DFT results

When Ru3Rh (Pm-3m) is calculated with DFT-PBEsol (remark: doubtful), the enthalpy of mixing ΔH_mix with respect to pure Fm-3m rhodium and Fm-3m ruthenium is -10.65 meV/atom.